DFT results

We ran PBEsol ΔSCF on r2SCAN+rVV10 geometries on a surface W atom (bonded to 10 W, and to 2 N of the adsorbate; level with the adsorbate-free surface's top heavy atom; one of 2 alike) beside reacted N2O (split into N2 (on W) and O (on W)) on clean W(110) (surface concentration Γ = 0.88 nm⁻²) (remark: its lab check passed, but had no case like this; other products may be lower) and found that its BE(W 4f7/2) relative to the Fermi edge with single-line experimental calibration is 31.46 eV and its binding energy offset of the tungsten 4f7/2 photoemission peak from the substrate's own peak is 0.06 eV.